According to harmonic transition-state theory on optB88-vdW//rev-vdW-DF2, the reaction Rh(MeCp)(chd)* → Rh(cyclo[C(CH2)CHCHCHCH])(chd)* + H* on Rh(211) precovered with 7.9 NH per nm² (1.78 nm² cell, chd: 1,3-cyclohexadiene) (remark: the same calculation in rev-vdW-DF2 missed its lab check on clean surfaces' barriers; may be too fast, as any rise to the separated fragments isn't counted) has a log10(k_1/s⁻¹), forward step, T = 200 °C of -4.3, a log10(k_1/s⁻¹), forward step, T = 300 °C of -1.5, a log10(k_1/s⁻¹), forward step, T = 400 °C of 0.5 and a base-10 logarithm of the reaction probability per incident gas molecule at 300 °C, if not blocked by the layer of -8.9.

According to harmonic transition-state theory on rev-vdW-DF2, Ni(CH2CHCH2)2* → Ni(CH2CHCH2)(CH2CCH2)* + H* on Si-terminated NiSi2(111) with 7.8 H nm⁻² preadsorbed (1.15 nm² cell) (remark: this method missed its lab check on clean surfaces' barriers; the layer rearranges into a higher form than its reference, and a lower one may exist; the barrier may be too low, as DFT didn't follow the whole path; may be too fast, as any rise to the separated fragments isn't counted) has a log10(k_1/s⁻¹), forward step, T = 200 °C of -0.3, a log10(k_1/s⁻¹), forward step, T = 300 °C of 2.1, a log10(k_1/s⁻¹), forward step, T = 400 °C of 3.9 and a base-10 logarithm of the reaction probability per incident gas molecule at 300 °C, if not blocked by the layer of -3.0.

According to harmonic transition-state theory on RPBE//rev-vdW-DF2, the reaction CH2CH* → CH2* + CH* on Mo/Si-terminated tetragonal MoSi2(110) has a log10(k_1/s⁻¹), forward step, T = 200 °C of 2.8, a log10(k_1/s⁻¹), forward step, T = 300 °C of 4.5, a log10(k_1/s⁻¹), forward step, T = 400 °C of 5.8 and a log10 of the reverse reaction rate per site in s⁻¹ at unit coverages and 300 °C of -0.7.

At the harmonic transition-state theory on RPBE//rev-vdW-DF2 level, the reaction SiH3N(CH3)2* → N(CH3)2* + SiH3* on Si-terminated PtSi(011) (axes b < a < c) precovered with 3.8 CH3 per nm² (1.58 nm² cell) (remark: may be too fast, as any rise to the separated fragments isn't counted; the reactant is unbound in this method, so this means little) shows a log10(k_1/s⁻¹), forward step, T = 200 °C of 7.8, a log10(k_1/s⁻¹), forward step, T = 300 °C of 8.6 and a log10(k_1/s⁻¹), forward step, T = 400 °C of 9.1.

According to harmonic transition-state theory on optB88-vdW//rev-vdW-DF2, the cleavage of SiH3Cl* into SiH3* and Cl* on the (100) face of Co/Si-terminated CoSi predosed with 1.3 iPr-amd per square nanometre (1.56 nm² cell, iPr-amd: N,N'-diisopropylacetamidinate) (remark: the same calculation in rev-vdW-DF2 missed its lab check on clean surfaces' barriers; it may split as it lands; the barrier may be too high, as the path starts above the reactants' lowest state) has a log10(k_1/s⁻¹), forward step, T = 200 °C of 6.2, a log10(k_1/s⁻¹), forward step, T = 300 °C of 7.4 and a log10(k_1/s⁻¹), forward step, T = 400 °C of 8.2.

According to harmonic transition-state theory on rev-vdW-DF2, the reaction Mo((CH3)3CN)2(N(CH3)2)2* → Mo((CH3)3CN)2(N(CH3)2)* + N(CH3)2* on Si-terminated Mo3Si(110) (remark: this method missed its lab check on barriers; the barrier may be far too high, as the path may not begin at the reactant's lowest pose) has a log10(k_1/s⁻¹), forward step, T = 200 °C of 4.1, a log10(k_1/s⁻¹), forward step, T = 300 °C of 5.7 and a log10(k_1/s⁻¹), forward step, T = 400 °C of 6.9.

According to harmonic transition-state theory on RPBE//rev-vdW-DF2, the reaction MoH2Cp2* + H* → MoHCp2* + H2* on Mo(111) (remark: an adsorbate's ring lies on the surface, and has nearly left its metal; the barrier may be far too high, as the path may not begin at the reactant's lowest pose) has a log10 of the forward rate constant in s⁻¹ at 200 °C, per site at unit coverages of -15.3, a log10 of the forward rate constant in s⁻¹ at 300 °C, per site at unit coverages of -10.3 and a log10 of the forward rate constant in s⁻¹ at 400 °C, per site at unit coverages of -6.9.

According to harmonic transition-state theory on optB88-vdW//rev-vdW-DF2, the reaction Ti(NH3)Cp2* → Ti(NH2)Cp2* + H* on N/Ti-terminated TiN(100) (remark: the same calculation in rev-vdW-DF2 missed its lab check on barriers; the barrier may be far too high, as the path may not begin at the reactant's lowest pose) has a log10(k_1/s⁻¹), forward step, T = 200 °C of 4.9, a log10(k_1/s⁻¹), forward step, T = 300 °C of 6.2, a log10(k_1/s⁻¹), forward step, T = 400 °C of 7.2 and a log10 of the reverse reaction rate per site in s⁻¹ at unit coverages and 300 °C of -1.8.

According to harmonic transition-state theory on RPBE//rev-vdW-DF2, the SiH3SiHSiH3–H bond-breaking step Si3H8* → SiH3SiHSiH3* + H* on Si-terminated TaSi2(10-12) with 7.9 CH3O nm⁻² preadsorbed (1.53 nm² cell) (remark: the surface itself rearranges; the layer rearranges into a lower form than its reference; an adsorbed state may be short-lived; it may split as it lands; the layer has a lower arrangement that the search missed; counts from the reactant's rearranged layer; the top may be too high, as its layer is in a higher form than the reactant's; the search may have missed a lower arrangement of the layer; may include a further rebuilding of the surface; getting through the layer probably has a higher barrier; only an estimate, as no saddle converged; further bonds break past the saddle; the reactant is unbound in this method, so this means little) has a log10(k_1/s⁻¹), forward step, T = 200 °C of -17.1, a log10(k_1/s⁻¹), forward step, T = 300 °C of -12.4 and a log10(k_1/s⁻¹), forward step, T = 400 °C of -9.1.

At the harmonic transition-state theory on optB88-vdW//rev-vdW-DF2 level, the breakup of surface-bound HCOOH into adsorbed HCO and OH fragments on the (211) face of iridium already carrying 9.1 CO per square nanometer (1.09 nm² cell) (remark: the same calculation in rev-vdW-DF2 missed its lab check on clean surfaces' barriers) shows a log10(k_1/s⁻¹), forward step, T = 200 °C of 0.8, a log10(k_1/s⁻¹), forward step, T = 300 °C of 3.0, a log10(k_1/s⁻¹), forward step, T = 400 °C of 4.5, a log10 of the reverse reaction rate per site in s⁻¹ at unit coverages and 300 °C of 7.0 and a base-10 logarithm of the reaction probability per incident gas molecule at 300 °C, if not blocked by the layer of -9.1.

At the harmonic transition-state theory on rev-vdW-DF2 level, the reaction Ni(iPr-dad)2* → Ni(iPr-dad)* + iPr-dad* on Ni/Si-terminated NiSi(111) precovered with 0.6 iPr-dad per nm² (1.54 nm² cell, iPr-dad: 1,4-diisopropyl-1,4-diazabutadiene) (remark: this method missed its lab check on clean surfaces' barriers; the layer rearranges into a higher form than its reference, and a lower one may exist; DFT didn't follow the whole path; may be too fast, as any rise to the separated fragments isn't counted) shows a log10(k_1/s⁻¹), forward step, T = 200 °C of 8.3, a log10(k_1/s⁻¹), forward step, T = 300 °C of 9.2 and a log10(k_1/s⁻¹), forward step, T = 400 °C of 9.8.

According to harmonic transition-state theory on optB88-vdW//rev-vdW-DF2, the reaction Ru(Me-amd)2(CO)2* → Ru(Me-amd)(CO)2* + Me-amd* on Ru(10-15) precovered with 17.7 Si per nm² (1.69 nm² cell, Me-amd: N,N'-dimethylacetamidinate) (remark: the same calculation in rev-vdW-DF2 missed its lab check on clean surfaces' barriers; the surface itself rearranges; the layer is metastable; DFT didn't follow the whole path) has a log10(k_1/s⁻¹), forward step, T = 200 °C of 8.3, a log10(k_1/s⁻¹), forward step, T = 300 °C of 8.9, a log10(k_1/s⁻¹), forward step, T = 400 °C of 9.4 and a log10 of the reaction probability per gas-surface collision at 300 °C of 0.0.

At the harmonic transition-state theory on r²SCAN+rVV10//rev-vdW-DF2 level, the reaction Al(CH3CH(CH2)CH3)3* → Al(CH3CH(CH2)CH3)2* + CH3CH(CH2)CH3* on Al-terminated RuAl(100) precovered with 3.7 Cl per nm² (1.61 nm² cell) (remark: the same calculation in rev-vdW-DF2 missed its lab check on clean surfaces' barriers; may be too fast, as any rise to the separated fragments isn't counted) shows a log10(k_1/s⁻¹), forward step, T = 200 °C of 4.4, a log10(k_1/s⁻¹), forward step, T = 300 °C of 5.9, a log10(k_1/s⁻¹), forward step, T = 400 °C of 7.0 and a base-10 logarithm of the reaction probability per incident gas molecule at 300 °C, if not blocked by the layer of 0.0.

According to harmonic transition-state theory on RPBE//rev-vdW-DF2, the reaction AlCpCl2* → AlCl2* + (Cp)* on Al-terminated Ni2Al3(10-11) has a log10(k_1/s⁻¹), forward step, T = 200 °C of 6.0, a log10(k_1/s⁻¹), forward step, T = 300 °C of 6.8, a log10(k_1/s⁻¹), forward step, T = 400 °C of 7.4, a log10 of the reverse reaction rate per site in s⁻¹ at unit coverages and 300 °C of 6.3 and a log10 of the reaction probability per gas-surface collision at 300 °C of 0.0.

According to harmonic transition-state theory on RPBE//rev-vdW-DF2, the reaction Ni(acac)2* → Ni(acac)* + acac* on Al/Ni-terminated NiAl(110) precovered with 11.0 H per nm² (1.64 nm² cell, acac: acetylacetonate) (remark: the saddle has no imaginary mode on a rigid slab; DFT didn't follow the whole path; the saddle is mainly another motion than the bond's breaking; may be too fast, as any rise to the separated fragments isn't counted; the reactant is unbound in this method, so this means little) has a log10(k_1/s⁻¹), forward step, T = 200 °C of 8.9, a log10(k_1/s⁻¹), forward step, T = 300 °C of 9.7 and a log10(k_1/s⁻¹), forward step, T = 400 °C of 10.2.

According to harmonic transition-state theory on optB88-vdW//rev-vdW-DF2, the reaction SiOCH(CH3)2* → CH3CH(CH3)O* + Si* on Si/Ti-terminated C54-TiSi2(131) (axes a < b < c) (remark: the same calculation in rev-vdW-DF2 missed its lab check on barriers) has a log10(k_1/s⁻¹), forward step, T = 200 °C of 11.9, a log10(k_1/s⁻¹), forward step, T = 300 °C of 12.1, a log10(k_1/s⁻¹), forward step, T = 400 °C of 12.2 and a log10 of the reverse reaction rate per site in s⁻¹ at unit coverages and 300 °C of 7.7.